Formula; Symmetry; Case; Method; Remark; Result
NaTl2MnCl6; I4/m; Cd substituting for Na, 1 in 5; r²SCAN+rVV10; -; "net spin moment of the cell 21 μB; largest spin moment on one atom 3.951 μB"
cinnabar-type CdTe; P3_121; point defect Rh_Cd, 1 in 12; r2SCAN meta-GGA; doubtful: the moment doesn't fit the electron count, so bands are partly filled on this k-mesh; "net spin moment of the cell 0.556 μB; largest spin moment on one atom 0.349 μB"
M-YTaO4; C2/c; Re substituting for Ta, 1 in 4; r²SCAN+rVV10; -; "net spin moment of the cell 2 μB; largest spin moment on one atom 0.977 μB"
ordered In0.75Ga0.25P; I2_12_12_1; neutral point defect V_In (site 2 of 3), 32-atom cell; PBEsol+D3(BJ); doubtful; "net spin moment of the cell 0.451 μB; largest spin moment on one atom 0.090 μB"
Ba2SiS4; P2_1/m; neutral point defect V_Ba (11-fold site), 28-atom cell; r2SCAN meta-GGA; -; "net spin moment of the cell 2 μB; largest spin moment on one atom 0.233 μB"
wurtzite-stannite MgCu2SiS4; -; point defect Lu_Mg, 1 in 4; DFT (PBEsol); doubtful: the moment doesn't fit the electron count, so bands are partly filled on this k-mesh; "net spin moment of the cell 0.873 μB; largest spin moment on one atom 0.105 μB"
RbGeFBr2; P21/m; Ga substituting for Ge, 1 in 6; DFT (PBEsol); -; "net spin moment of the cell 1 μB; largest spin moment on one atom 0.150 μB"
ordered KNaS0.5Se0.5; P4mm; neutral point defect H_i, 24-atom cell; DFT (PBEsol); -; "net spin moment of the cell 1 μB; largest spin moment on one atom 0.280 μB"
CsKNa2Te2; P4mm; neutral Na vacancy, 24-atom cell; mTASK; doubtful; net spin moment of the cell 1 μB
CsCdVCl6; P312; neutral point defect H_i, 27-atom cell; r²SCAN+D3(BJ); -; "net spin moment of the cell 7 μB; largest spin moment on one atom 2.207 μB"
KAgOsCl6; P312; point defect I_Cl, 1 in 18; optB86b-vdW; -; "net spin moment of the cell 6 μB; largest spin moment on one atom 1.366 μB"
ordered Si0.5Ge0.5; P-6m2; neutral point defect V_Ge (site 2 of 3), 36-atom cell; SCAN; doubtful: the moment doesn't fit the electron count, so bands are partly filled on this k-mesh; "net spin moment of the cell 0.765 μB; largest spin moment on one atom 0.151 μB"
FrCu3S2; P-3m1; neutral point defect S_Cu, 36-atom cell; r2SCAN meta-GGA; doubtful; "net spin moment of the cell 0.484 μB; largest spin moment on one atom 0.073 μB"
ordered Al2CS0.5Se0.5; I-4; point defect Sb_Se, 1 in 8; r²SCAN+rVV10; -; "net spin moment of the cell 1 μB; largest spin moment on one atom 0.247 μB"
Sr2CaI6; -; neutral Ca vacancy in a sheet, 45-atom cell; r2SCAN meta-GGA; -; "net spin moment of the cell 2 μB; largest spin moment on one atom 0.416 μB"
zircon-type HfSiO4; -; vanadium dopant on a Hf site, 25% V; SOGGA; -; "net spin moment of the cell 1 μB; largest spin moment on one atom 0.996 μB"